[r2SCAN meta-GGA] TaNb2Mo3 (space group Cmm2), (010) surface, t_film = 11.4 Å: electronic DOS in a window of about ±0.2 eV centered on the Fermi energy = 0.843 states/eV per atom
[r2SCAN meta-GGA] TiNb, (110)-oriented slab, ca. 10 Å thick, outermost niobium exchanged for tantalum: electron work function = 4.9 eV
[DFT (PBEsol)] orthorhombic InS (space group Pnnm), iridium on the indium site (IrIn), site fraction 1/16 (remark: doubtful): calculated energy gap between occupied and unoccupied states = 0.177 eV
[r2SCAN50] In2Ga2AsSb3 (space group Amm2): calculated largest eigenvalue gap in the neighborhood of the Fermi level = 1.645 eV, calculated energy gap between occupied and unoccupied states = 1.645 eV